Simulation summary

Cu3 K1 Mg2 O12 Ru2 (space group Pn-3, No. 201) was studied in r2SCAN+U, where its largest local moment equals 1.30 μ_B, its magnetization equals 0.00 T and its FM stabilisation energy against the most favourable competing order equals -62 meV per magnetic atom.

Fe3 Lu2 Ru1 (space group P6_3/mmc, No. 194) was studied in PBEsol, where its largest local moment equals 1.67 μ_B, its magnetization equals 0.00 T, its magnitude of the spin polarization at the Fermi level equals 0.00 % and its FM stabilisation energy against the most favourable competing order equals -14 meV per magnetic atom.

Within r2SCAN, Al1 C3 Hf2 Mn2 (space group P6_3/mmc, No. 194) is found to have a largest local moment of 2.21 μ_B, a magnetization of 0.00 T, a magnitude of the spin polarization at the Fermi level of 0.00 % and a FM stabilisation energy against the most favourable competing order of -34.5 meV per magnetic atom.

Within r2SCAN+rVV10, P3 Ru2 Ti1 (space group Pmn2_1, No. 31) (remark: the magnetic order is undecided) is found to have a largest local moment of 0.16 μ_B, a magnetization of 0.02 T, a magnitude of the spin polarization at the Fermi level of 10 % and a FM stabilisation energy against the most favourable competing order of 0.0 meV per magnetic atom.

Cr4 N4 Na1 (space group I4/m, No. 87) was studied in r2SCAN, where its largest local moment equals 1.59 μ_B, its magnetization equals 0.00 T, its magnitude of the spin polarization at the Fermi level equals 0.00 % and its FM stabilisation energy against the most favourable competing order equals -149 meV per magnetic atom.

Within r2SCAN, Fe4 Ge3 (space group P-3m1, No. 164) (remark: the magnetic order is undecided) is found to have a largest local moment of 2.45 μ_B, a magnetization of 0.00 T, a magnitude of the spin polarization at the Fermi level of 0.00 % and a FM stabilisation energy against the most favourable competing order of -13 meV per magnetic atom.

Within HSE06+D3, Mo1 O7 V2 (space group P-1, No. 2) is found to have a largest local moment of 1.45 μ_B, a magnetization of 0.00 T and a FM stabilisation energy against the most favourable competing order of -5 meV per magnetic atom.

Within r2SCAN+rVV10, Ni2HfZrS6 (space group C2/m) is found to have a largest local moment of 1.23 μ_B, a magnetization of 0.00 T and a FM stabilisation energy against the most favourable competing order of -47 meV per magnetic atom.

Cr3 Se2 Te1 (space group Cmcm, No. 63) was studied in r2SCAN+rVV10, where its largest local moment equals 3.72 μ_B, its magnetization equals 1.14 T, its magnitude of the spin polarization at the Fermi level equals 100 % and its FM stabilisation energy against the most favourable competing order equals 31 meV per magnetic atom.

Within r2SCAN+rVV10, Ag3 Co3 Sb4 (space group Pm, No. 6) (remark: the magnetic order is undecided) is found to have a largest local moment of 0.56 μ_B, a magnetization of 0.00 T and a magnitude of the spin polarization at the Fermi level of 0.00 %.

Within r2SCAN+U, LuNiO2 (space group I41/amd) is found to have a largest local moment of 0.97 μ_B, a magnetization of 0.00 T and a FM stabilisation energy against the most favourable competing order of -5 meV per magnetic atom.

Zn3RuO5 (space group Pmn21) was studied in r2SCAN, where its largest local moment equals 1.02 μ_B, its magnetization equals 0.00 T and its magnitude of the spin polarization at the Fermi level equals 0.00 %.

Within r2SCAN+rVV10, Te5 Ti4 (space group C2/m, No. 12) (remark: the magnetic order is undecided) is found to have a largest local moment of 1.09 μ_B, a magnetization of 0.10 T, a magnitude of the spin polarization at the Fermi level of 52 % and a FM stabilisation energy against the most favourable competing order of -9 meV per magnetic atom.

Within r2SCAN+U, Li3MnAl3O7 (space group P21) is found to have a largest local moment of 3.98 μ_B, a magnetization of 0.00 T and a FM stabilisation energy against the most favourable competing order of -37 meV per magnetic atom.

Within r2SCAN, Ca1 Mn3 Sc5 (space group P2_1/m, No. 11) (remark: the magnetic order is undecided) is found to have a largest local moment of 3.67 μ_B, a magnetization of 0.00 T, a magnitude of the spin polarization at the Fermi level of 0.00 % and a FM stabilisation energy against the most favourable competing order of -169 meV per magnetic atom.

Ag2MnV3S8 (space group R3m) was studied in r2SCAN+rVV10, where its largest local moment equals 3.45 μ_B, its magnetization equals 0.36 T, its magnitude of the spin polarization at the Fermi level equals 97 % and its FM stabilisation energy against the most favourable competing order equals 30 meV per magnetic atom.

CaGdTiNbO6 (space group Cc) was studied in r2SCAN, where its largest local moment equals 6.80 μ_B, its magnetization equals 0.49 T, its magnitude of the spin polarization at the Fermi level equals 99 % and its FM stabilisation energy against the most favourable competing order equals -29 meV per magnetic atom.

Within r2SCAN+U, Mn1 O6 Ti2 (space group I4_1md, No. 109) is found to have a largest local moment of 2.61 μ_B, a magnetization of 0.00 T and a FM stabilisation energy against the most favourable competing order of -3.5 meV per magnetic atom.

B6 Cr1 Mo2 (space group R-3m, No. 166) was studied in r2SCAN, where its largest local moment equals 2.27 μ_B, its magnetization equals 0.00 T, its magnitude of the spin polarization at the Fermi level equals 0.00 % and its FM stabilisation energy against the most favourable competing order equals -29 meV per magnetic atom.

Hg4 Ni1 Pd5 (space group P4/mmm, No. 123) was studied in r2SCAN (remark: the magnetic order is undecided), where its largest local moment equals 0.96 μ_B, its magnetization equals 0.07 T, its magnitude of the spin polarization at the Fermi level equals 34 % and its FM stabilisation energy against the most favourable competing order equals 3 meV per magnetic atom.

Ni2 Si1 Te4 (space group C2/m, No. 12) was studied in r2SCAN+rVV10, where its largest local moment equals 0.54 μ_B, its magnetization equals 0.00 T, its magnitude of the spin polarization at the Fermi level equals 0.00 % and its FM stabilisation energy against the most favourable competing order equals -9 meV per magnetic atom.

Within r2SCAN, Ca1 Fe1 Mg1 Te3 (space group Cm, No. 8) (remark: the magnetic order is undecided) is found to have a largest local moment of 3.34 μ_B, a magnetization of 0.02 T, a magnitude of the spin polarization at the Fermi level of 10 % and a FM stabilisation energy against the most favourable competing order of -127 meV per magnetic atom.

Within PBEsol, Co6 Cu2 In5 Ni2 Ti5 (space group I-4m2, No. 119) (remark: the magnetic order is undecided) is found to have a largest local moment of 0.88 μ_B, a magnetization of 0.07 T, a magnitude of the spin polarization at the Fermi level of 3 % and a FM stabilisation energy against the most favourable competing order of -4 meV per magnetic atom.

Mn2FeF6 (space group P42/mnm) was studied in r2SCAN+U, where its largest local moment equals 4.24 μ_B, its magnetization equals 0.00 T and its FM stabilisation energy against the most favourable competing order equals -20 meV per magnetic atom.